DFT results

Calculations on OH adsorbed on Si-terminated NiSi2(111) with rev-vdW-DF2 yield a shortest bond from adsorbate O to surface Si of 1.66 Å and a O-H bond length within the adsorbate of 0.97 Å. With LC-ωPBE-D3(BJ)/SMD//B3LYP-D4, we obtain for the aqueous cleavage of the Si-N bond of Si(SiH3)(NH2)2-NHSiH3 (a cluster model of silicon-rich nitride) by HF (3 extra explicit H2O, [etchant] = 1 M, second alternative to the lowest path found, associative) (remark: this method missed its lab check; ωB97M-V's Si-N barriers are far below those from measured etch rates) a Gibbs energy barrier at 25 °C (largest rise from the reactants or any minimum reached first) of 73.9 kJ/mol. Calculations on the Sn(Si)–Feᵢ complex in diamond cubic Si in Fd3̄m (charge +1, spin 3/2, about C2v symmetry, nucleus: Si with 4 Si at 2.35 to 2.39 Å and 1 Fe at 2.79 Å, 2.79 Å from the atom with the most spin) with PBEsol on HSE06 geometries (remark: the isotropic part lacks core polarization) yield an isotropic ²⁹Si hyperfine coupling a of -4.20 MHz and an axial ²⁹Si hyperfine coupling b (A∥ = a + 2b) of 0.81 MHz. With r²SCAN, we obtain for an O atom (bonded to 1 Ga and 2 Zn; 3.39 Å from the defect) at interstitial H (charge -1; as H on metal; nearest metals Zn at 1.7 Å, Ga at 1.7 Å, Ga at 3.1 Å, Ga at 3.4 Å and Zn at 3.5 Å) in a-InGaZnO (In:Ga:Zn = 2:2:1) (remark: not checked against measurements; a learned potential made the glass; usually not the lowest form at this charge; without the cell's charged background, about 0.2 eV higher per unit of positive charge; with the core hole its sign may differ) an initial-state O 1s binding-energy shift (relative to its element's mean in the defect-free film) of 0.08 eV and an initial-state O 1s binding-energy shift (relative to the same atom without the defect) of -0.09 eV. With r2SCAN+rVV10, we obtain for H-for-O substitution at the (010)-plane 180° ferroelectric domain wall in o-phase (Pca2_1) HfO₂ (Pbca-like wall, tetragonal mode reversed, polar layers in registry, charge state +1, defect at (0.25, 0.75, 0.25) in the nonpolar parent cell, 3-fold coordinated O site, one defect per 53 Å² of wall, wall motion with O passing through the cation plane) (remark: not checked against measurements) a barrier for the same area of wall without the defect of 0.826 eV. Calculations on an O atom (in C5HF6O2; bonded to C, and to Ga of the surface; one of 2 alike) of reacted hexafluoroacetylacetone (enol) (split into C5HF6O2 (on Ga) and H (on O)) on non-crystalline InGaZnO₄ carrying 6.9 OH per nm² of surface (θ = 0.86 nm⁻²) with HSE06 ΔSCF on r2SCAN+rVV10 geometries (remark: not checked against measurements; one small patch, and a learned potential made the glass; the surface is metastable, as it has a lower form; other products may be lower) yield a core-level O 1s binding-energy shift (relative to O bonded to C in gaseous Hhfac) of -1.70 eV. Calculations on cyclo[CH(CH2CH3)CH2CH2CH2CH2] adsorbed on Si-terminated IrSi(011) (axes b < a < c) with detailed balance with unit sticking on optB88-vdW//rev-vdW-DF2 (remark: the same calculation in rev-vdW-DF2 missed its lab check on binding energies) yield a log10 of the desorption rate constant in s⁻¹ (200 °C) of 8.7, a log10 of the desorption rate constant in s⁻¹ (300 °C) of 10.1 and a log10 of the desorption rate constant in s⁻¹ (400 °C) of 11.0. With transition-state theory on optB88-vdW//r2SCAN+rVV10, we obtain for isopropoxodimethylaluminium adsorbed on a full inhibitor layer of butanethiol (bound by BuSH → C4H9S* + ½ H2; 6.1 per nm²) on bare Cu(111) surface (1.48 nm² periodic slab, gas held at 10 Pa) (remark: not checked against measurements; with estimated vibrations) a log10 of the equilibrium fractional coverage by the intact molecule, ignoring reactions (250 °C) of -9.2. With r2SCAN+rVV10, we obtain for AlCl3 adsorbed on fluorinated MgO(111), with 13.1 bridging F per nm² (coverage 1.09 per nm², intact) a shortest bond from adsorbate Al to surface F of 2.03 Å and a largest change in Al-Cl bond length on adsorption of 0.023 Å. With RPBE ΔSCF on r2SCAN+rVV10 geometries, we obtain for a C atom (in CO; bonded to O, and to 3 Rh of the surface) of the adsorbed product of the step W(CO)5* → W(CO)4* + CO* (earlier: W(CO)6 dissociates at its bond to CO) on pristine Rh(111) (θ = 1.01 nm⁻²) (remark: its lab check passed, but had no case like this; the product may have lower forms) a core-level C 1s binding energy (from the Fermi level, calibrated to one measured line) of 285.20 eV. Calculations on the Mg(B) defect in zinc-blende BP in F4̄3m with HSE06 (remark: a charge may not be stable; not checked against measurements) yield a highest stable charge of 1 e. Calculations on the Mn(Ti) defect in tetragonal Ti₂N in P4₂/mnm with RPBE on r2SCAN geometries (remark: not checked against measurements) yield a solution energy (against bulk Mn and bulk Ti) of 1.63 eV.